formula, case, functional, result
the product complex of the gas-phase abstraction ZrF4 + SiCl3 → ZrF3 + SiCl3F, doublet, ωB97X-D3(BJ), "entropy difference ΔS vs. free reactants (298 K, 1 bar) -159.1 J/(mol K); Zr-Cl distance (shortest additional bond between the two reactants) 2.54 Å; Zr-Cl Mayer bond order (shortest additional bond between the two reactants) 0.61; Zr-Cl distance (longest additional bond between the two reactants) 2.79 Å; Zr-Cl Mayer bond order (longest additional bond between the two reactants) 0.31; Hirshfeld group charge Q of the atoms originating from the first reactant -0.24 e"
association complex formed by PtHCl(CO)2 and BH3 in the gas phase before they exchange ligands to yield PtH2(CO)2 and BH2Cl, singlet state, ωB97X-D3(BJ), "entropy difference ΔS vs. free reactants (298 K, 1 bar) -138.6 J/(mol K); Hirshfeld group charge Q of the atoms originating from the first reactant 0.38 e"
gas-phase PtCl2(CO)2 + Ga(CH3)3 ligand-exchange product complex before dissociation into Pt(CH3)Cl(CO)2 and Ga(CH3)2Cl, singlet state, ωB97X-D3(BJ), "entropy difference ΔS vs. free reactants (298 K, 1 bar) -163.7 J/(mol K); length of the extra chlorine-gallium bond connecting the two reaction partners 2.51 Å; MBO of the extra Cl–Ga bond between the two reactants 0.35; Hirshfeld group charge Q of the atoms originating from the first reactant 0.05 e"
reactant complex of the gas-phase protolysis Ti(CH3CH(CH3)O)4 + HCl → Ti(CH3CH(CH3)O)3Cl + CH3CH(CH3)OH, singlet state, ωB97X-D3(BJ), "entropy difference ΔS vs. free reactants (298 K, 1 bar) -143.0 J/(mol K); Hirshfeld group charge Q of the atoms originating from the first reactant 0.10 e"
reactant complex of the gas-phase protolysis Ni(tmeda)Cl2 + HN(CH3)2 → Ni(N(CH3)2)(tmeda)Cl + HCl, triplet; tmeda: tetramethylethylenediamine, ωB97X-D3(BJ) (ωB97X-V for some structures), "entropy difference ΔS vs. free reactants (298 K, 1 bar) -181.0 J/(mol K)"
product complex for the gas-phase silylation reaction InF3 + SiHCl3 → In(SiCl3)F2 + HF, singlet state, ωB97X-D3(BJ), "entropy difference ΔS vs. free reactants (298 K, 1 bar) -135.7 J/(mol K); length of the extra fluorine-hydrogen bond connecting the two reaction partners 1.48 Å; MBO of the extra F–H bond between the two reactants 0.19; Hirshfeld group charge Q of the atoms originating from the first reactant -0.21 e"
the product complex of the gas-phase protolysis Hf(N(CH3)2)3Cp + N2H4 → Hf(N(CH3)2)2(NH2NH)Cp + HN(CH3)2, singlet, ωB97X-D3(BJ), "entropy difference ΔS vs. free reactants (298 K, 1 bar) -199.9 J/(mol K); Hirshfeld group charge Q of the atoms originating from the first reactant -0.02 e"
the reactant complex of the gas-phase protolysis ZrF4 + HN(CH3)2 → Zr(N(CH3)2)F3 + HF, singlet, ωB97X-D3(BJ), "entropy difference ΔS vs. free reactants (298 K, 1 bar) -154.4 J/(mol K); Hirshfeld group charge Q of the atoms originating from the first reactant -0.27 e"
gas-phase MoH3Cl2 + AlH3 ligand-exchange product complex before dissociation into MoH4Cl and AlH2Cl, multiplicity = 2, ωB97X-D3(BJ), "entropy difference ΔS vs. free reactants (298 K, 1 bar) -143.0 J/(mol K); length of the extra molybdenum-aluminum bond connecting the two reaction partners 2.64 Å; MBO of the extra Mo–Al bond between the two reactants 0.58; length of the extra molybdenum-hydrogen bond connecting the two reaction partners 1.79 Å; MBO of the extra Mo–H bond between the two reactants 0.50; length of the extra hydrogen-aluminum bond connecting the two reaction partners 1.78 Å"
product adduct of the vapor-phase abstraction step MoF6 + GeH3 → MoF5 + GeH3F, multiplicity = 2, ωB97X-D3(BJ), "entropy difference ΔS vs. free reactants (298 K, 1 bar) -114.0 J/(mol K); Hirshfeld group charge Q of the atoms originating from the first reactant -0.37 e; integrated spin density on the atoms of reactant 1 1.00"
the product complex of the gas-phase ligand exchange NbHF4 + AlH3 → NbH2F3 + AlH2F, singlet, ωB97X-D3(BJ), "entropy difference ΔS vs. free reactants (298 K, 1 bar) -139.6 J/(mol K); length of the extra niobium-aluminum bond connecting the two reaction partners 2.90 Å; MBO of the extra Nb–Al bond between the two reactants 0.28; length of the extra niobium-hydrogen bond connecting the two reaction partners 1.87 Å; MBO of the extra Nb–H bond between the two reactants 0.54; length of the extra fluorine-aluminum bond connecting the two reaction partners 1.77 Å"
the reactant complex of the gas-phase protolysis Ga(CH3)3 + (CH3)3CNH2 → Ga((CH3)3CNH)(CH3)2 + CH4, singlet, ωB97X-D3(BJ), "entropy difference ΔS vs. free reactants (298 K, 1 bar) -174.8 J/(mol K); Hirshfeld group charge Q of the atoms originating from the first reactant -0.29 e"
Sn(CH3)3F···HF precursor complex on the gas-phase protolysis pathway to Sn(CH3)2F2 + CH4, singlet state, ωB97X-D3(BJ), "entropy difference ΔS vs. free reactants (298 K, 1 bar) -118.4 J/(mol K); Hirshfeld group charge Q of the atoms originating from the first reactant 0.11 e"
intermediate of the gas-phase ligand exchange Rh(EtCp)(CO)2 + Al(CH3)3 → Rh(CH3)(CO)2 + Al(EtCp)(CH3)2, "singlet, with both the reactant and the product bonds", ωB97X-D3(BJ), "entropy difference ΔS vs. free reactants (298 K, 1 bar) -199.3 J/(mol K); length of the extra rhodium-aluminum bond connecting the two reaction partners 2.67 Å; MBO of the extra Rh–Al bond between the two reactants 0.22; Hirshfeld group charge Q of the atoms originating from the first reactant 0.16 e"
intermediate of the gas-phase protolysis WH2Cp2 + PH3 → WH(PH2)Cp2 + H2, "2S+1 = 1, sole reacting bonds present: W–H (reactant side), W–P (product side)", ωB97X-D3(BJ), "entropy difference ΔS vs. free reactants (298 K, 1 bar) -141.3 J/(mol K); length of the extra tungsten-hydrogen bond connecting the two reaction partners 1.68 Å; MBO of the extra W–H bond between the two reactants 0.87; Hirshfeld group charge Q of the atoms originating from the first reactant 0.29 e"
gas-phase MoH2(O)Cl2 + AlH3 ligand-exchange product complex before dissociation into MoH3(O)Cl and AlH2Cl, singlet state, ωB97X-D3(BJ) (ωB97X-V for some structures), "entropy difference ΔS vs. free reactants (298 K, 1 bar) -148.7 J/(mol K)"
the reactant complex of the gas-phase protolysis Hf(CH3O)3(NH2) + NH3 → Hf(CH3O)2(NH2)2 + CH3OH, singlet, ωB97X-D3(BJ), "entropy difference ΔS vs. free reactants (298 K, 1 bar) -147.0 J/(mol K); Hirshfeld group charge Q of the atoms originating from the first reactant -0.26 e"
gas-phase YCl3 + AlI3 ligand-exchange product complex before dissociation into YCl2I and AlClI2, singlet state, ωB97X-D3(BJ), "entropy difference ΔS vs. free reactants (298 K, 1 bar) -169.4 J/(mol K); length of the extra yttrium-iodine bond connecting the two reaction partners 2.99 Å; MBO of the extra Y–I bond between the two reactants 0.58; length of the extra chlorine-aluminum bond connecting the two reaction partners 2.20 Å; MBO of the extra Cl–Al bond between the two reactants 0.84; Hirshfeld group charge Q of the atoms originating from the first reactant 0.02 e"
product complex of the gas-phase silylation Pt(acac)2 + SiH2Cl2 → Pt(SiHCl2)(acac) + Hacac, "singlet; Hacac: acetylacetone (enol), acac: acetylacetonate", ωB97X-D3(BJ), "entropy difference ΔS vs. free reactants (298 K, 1 bar) -154.9 J/(mol K); length of the extra platinum-hydrogen bond connecting the two reaction partners 2.09 Å; MBO of the extra Pt–H bond between the two reactants 0.25; Hirshfeld group charge Q of the atoms originating from the first reactant 0.12 e"
intermediate species in the vapor-phase ligand exchange of HfF4 with SnCl4 producing HfClF3 and SnCl3F, "singlet, with both the reactant and the product bonds", ωB97X-D3(BJ), "entropy difference ΔS vs. free reactants (298 K, 1 bar) -136.3 J/(mol K); Hirshfeld group charge Q of the atoms originating from the first reactant -0.10 e"
association complex formed by TaH3Cl2 and BH3 in the gas phase before they exchange ligands to yield TaH4Cl and BH2Cl, singlet state, ωB97X-D3(BJ), "entropy difference ΔS vs. free reactants (298 K, 1 bar) -162.6 J/(mol K); length of the extra tantalum-boron bond connecting the two reaction partners 2.20 Å; MBO of the extra Ta–B bond between the two reactants 0.65; length of the extra tantalum-hydrogen bond connecting the two reaction partners 2.01 Å; MBO of the extra Ta–H bond between the two reactants 0.31; length of the extra hydrogen-boron bond connecting the two reaction partners 1.27 Å"
Ga(CH3)2F···HF precursor complex on the gas-phase protolysis pathway to Ga(CH3)F2 + CH4, singlet state, ωB97X-D3(BJ), "entropy difference ΔS vs. free reactants (298 K, 1 bar) -130.5 J/(mol K); length of the extra fluorine-hydrogen bond connecting the two reaction partners 1.52 Å; MBO of the extra F–H bond between the two reactants 0.17; Hirshfeld group charge Q of the atoms originating from the first reactant -0.01 e"
association complex formed by Zr(CH3)3Cl and Al(CH3)3 in the gas phase before they exchange ligands to yield Zr(CH3)4 and Al(CH3)2Cl, singlet state, ωB97X-D3(BJ), "entropy difference ΔS vs. free reactants (298 K, 1 bar) -209.4 J/(mol K); length of the extra zirconium-aluminum bond connecting the two reaction partners 2.67 Å; MBO of the extra Zr–Al bond between the two reactants 0.25; length of the extra zirconium-carbon bond connecting the two reaction partners 2.62 Å; MBO of the extra Zr–C bond between the two reactants 0.36; length of the extra carbon-aluminum bond connecting the two reaction partners 2.03 Å"
product complex of the gas-phase protolysis Nb((CH3)3CN)(N(CH3)2)3 + HI → Nb((CH3)3CN)(N(CH3)2)2I + HN(CH3)2, singlet state, ωB97X-D3(BJ), "entropy difference ΔS vs. free reactants (298 K, 1 bar) -156.2 J/(mol K); Hirshfeld group charge Q of the atoms originating from the first reactant 0.20 e"